DFT results

[r2SCAN ΔSCF] α-germanium, defect pair of substitutional N and substitutional Sb (N_Ge–Sb_Ge), at the measured lattice, charge 0, atom: Sb with 3 Ge at 2.61 to 2.62 Å and 1 N at 3.13 Å, part of the defect (remark: such values missed their lab check, which had only other elements; one k-point can split like atoms by about 0.3 eV): core-level Sb 3d binding-energy shift (relative to Sb on Ge's site at charge +1) = -1.00 eV, initial-state part of the Sb 3d shift (relative to Sb on Ge's site at charge +1) = -1.03 eV, final-state (screening) part of the Sb 3d shift (relative to Sb on Ge's site at charge +1) = 0.03 eV
[PBEsol ΔSCF on r2SCAN geometries] diamond cubic silicon, defect pair of substitutional Pt and substitutional Sb (Pt_Si–Sb_Si), charge +1, atom: Sb with 3 Si at 2.50 to 2.56 Å and 1 Pt at 2.55 Å, part of the defect (remark: such values missed their lab check, which had only other elements; one k-point can split like atoms by about 0.3 eV): core-level Sb 3d binding-energy shift (relative to Sb on Si's site at charge +1) = -0.50 eV